DFT results

formula, system, method, remark, result
otherwise Cl-covered Ge(001)-2×1, "reaction SiH4(g) → SiH3* + H* (dissociative adsorption) at the two atoms of one dimer (bare Ge and bare Ge), 2.56 nm² cell", transition-state theory on rev-vdW-DF2//r2SCAN+rVV10, r2SCAN+rVV10 missed its lab check on barriers; the adsorbed state is at another site, "log10 of the rate constant of crossing the barrier in s⁻¹ (from the adsorbed state, 300 °C) 6.6; log10 of the rate constant of crossing the barrier in s⁻¹ (from the adsorbed state, 400 °C) 7.7; log10 of the rate constant of crossing the barrier in s⁻¹ (from the adsorbed state, 500 °C) 8.5"
α-cristobalite SiO2(101) with 4.9 single silanols per nm², "reaction O-TaCl4* + GeH4 → O-TaHCl3* + GeH3Cl (ligand swap with a co-reactant; following O-H* + TaCl5 → O-TaCl4* + HCl; the grafted Ta is bonded to one O and one OH of the surface), 1.63 nm² cell", transition-state theory on r2SCAN+rVV10, not checked against measurements; the products lie above the transition state, "log10 of the rate constant of crossing the barrier in s⁻¹ (from the adsorbed state, 300 °C) 2.0; log10 of the rate constant of crossing the barrier in s⁻¹ (from the adsorbed state, 400 °C) 3.5"
bare amorphous InGaZnO4, "etch step Br2(g) → Br (on 1 In and 1 Zn) + Br (on 1 O) (Br2 breaking its Br-Br bond), 1.16 nm² cell", transition-state theory on RPBE//r2SCAN+rVV10, not checked against measurements; a lower path may exist; one patch of a glass that a learned potential made, "log10 of the rate constant of crossing the barrier in s⁻¹ (from an intermediate, 25 °C) 4.3; log10 of the rate constant of crossing the barrier in s⁻¹ (from an intermediate, 250 °C) 7.8; log10 of the rate constant of crossing the barrier in s⁻¹ (from an intermediate, 600 °C) 9.6"
mono-H-terminated Si(100)-(2×1) (one H bonded to each dimer atom), "etch step (*Si)SiH3 + *Si-H → *Si-*Si + SiH4(g), where the two that stay were already bonded before the step (SiH4 leaving, with a neighbour's H; once the site has reacted with 2 H2), simulation cell with a 1.18 nm² cross-section parallel to the surface", transition-state theory on HSE06-D3(BJ)//r2SCAN+rVV10 with a CCSD(T) cluster correction, r2SCAN+rVV10 missed its lab check on barriers; a lower path may exist, log10 of the rate constant of crossing the barrier in s⁻¹ (25 °C) -22.7; log10 of the rate constant of crossing the barrier in s⁻¹ (250 °C) -7.2; log10 of the rate constant of crossing the barrier in s⁻¹ (600 °C) 1.1